{"compound": "solid Mg(C2H12B2N)2(dme) (C2H12B2N has SMILES [BH3-][N+]([BH3-])(C)C)", "system": "C2/c molecular crystal with 4 formula units in the primitive unit cell", "method": "r2SCAN-D4//rev-vdW-DF2", "remark": "the same calculation in rev-vdW-DF2 missed its lab check on differences between like compounds; melting and decomposition are ignored; this method overstates metal-organics' vapor pressures, on average over tenfold", "log10 of the vapor pressure in Pa at 25 °C": -2.7, "log10 of the vapor pressure in Pa at 150 °C": 2.9, "log10 of the vapor pressure in Pa at 200 °C": 4.3, "log10 of the vapor pressure in Pa at 250 °C": 5.4, "equilibrium sublimation temperature at p = 1 Torr [K]": 401}
{"compound": "solid C6H18AsCl2NSi2 (SMILES C[Si](C)(C)N([As](Cl)Cl)[Si](C)(C)C)", "system": "P-1 molecular crystal with 2 formula units in the primitive unit cell", "method": "r2SCAN-D4//rev-vdW-DF2", "remark": "the same calculation in rev-vdW-DF2 missed its lab check on differences between like compounds; melting and decomposition are ignored", "log10 of the vapor pressure in Pa at 25 °C": 1.6, "log10 of the vapor pressure in Pa at 50 °C": 2.7, "log10 of the vapor pressure in Pa at 100 °C": 4.4, "log10 of the vapor pressure in Pa at 150 °C": 5.7, "equilibrium sublimation temperature at p = 1 Torr [K]": 310}
{"compound": "solid Pt(C8H8NO)2 (C8H8NO has SMILES CC([O-])=Cc1ccccn1)", "system": "molecular solid, P21/c, 2 f.u. per primitive cell, assumed isostructural with the palladium analogue", "method": "r2SCAN+rVV10//rev-vdW-DF2", "remark": "the same calculation in rev-vdW-DF2 missed its lab check on differences between like compounds; melting and decomposition are ignored", "log10 of the vapor pressure in Pa at 25 °C": -9.6, "log10 of the vapor pressure in Pa at 175 °C": -0.5, "log10 of the vapor pressure in Pa at 225 °C": 1.3, "log10 of the vapor pressure in Pa at 275 °C": 2.8, "equilibrium sublimation temperature at p = 1 Torr [K]": 524}
{"compound": "solid Sn2(OiPr)2Cl2", "system": "P21/c molecular crystal with 2 formula units in the primitive unit cell", "method": "rev-vdW-DF2", "remark": "this method missed its lab check on differences between like compounds; melting and decomposition are ignored; this method overstates metal-organics' vapor pressures, on average over tenfold; the molecule's bonding changes as it leaves the crystal; this functional's sublimation energies depend on the pseudopotentials", "log10 of the vapor pressure in Pa at 125 °C": 0.3}
{"compound": "solid Re(C8H7)(CO)3 (C8H7 has SMILES C1=Cc2ccc[c-]2C1)", "system": "molecular crystal, space group P-1, 2 formula units per primitive cell", "method": "r2SCAN+rVV10//rev-vdW-DF2", "remark": "the same calculation in rev-vdW-DF2 missed its lab check on differences between like compounds; melting and decomposition are ignored; a very soft mode may overstate the entropy and pressure", "log10 of the vapor pressure in Pa at 25 °C": -2.0, "log10 of the vapor pressure in Pa at 75 °C": 0.6, "log10 of the vapor pressure in Pa at 125 °C": 2.6, "equilibrium sublimation temperature at p = 1 Torr [K]": 384}
{"compound": "solid Al2(NMe2)4(Me)2", "system": "molecular crystal, SG P21/c, 4 f.u./primitive cell, hypothetical packing from the Ga analog, disordered structure modeled as ordered", "method": "r2SCAN+rVV10//rev-vdW-DF2", "remark": "the same calculation in rev-vdW-DF2 missed its lab check on differences between like compounds; melting and decomposition are ignored", "log10 of the vapor pressure in Pa at 25 °C": -2.5, "log10 of the vapor pressure in Pa at 50 °C": -1.0, "log10 of the vapor pressure in Pa at 100 °C": 1.3, "log10 of the vapor pressure in Pa at 150 °C": 3.0, "equilibrium sublimation temperature at p = 1 Torr [K]": 396}